{"formula": "CsSbSe3", "sg": "P21", "xc": "r2SCAN+rVV10", "net magnetic moment μ [Bohr magnetons per atom]": 0.00}
{"formula": "RuBO3", "sg": "No. 167", "xc": "r2SCAN", "ρ [g/cm^3]": 5.79, "energy relative to competing phases [meV/atom]": 57, "E_coh [eV per atom]": 5.95}